First-principles data

[MEAM (force field)] wurtzite AlN (P63mc): compression modulus = 236 GPa [expt.: bulk modulus 210 GPa (wurtzite, 300 K, adiabatic, derived from single-crystal stiffnesses)]
[MACE-MPA-0 (machine-learned potential)] lead(II) sulfide (PbS) (#194): compression modulus = 48 GPa [expt.: PbS (Fm-3m): bulk modulus 52.9 GPa]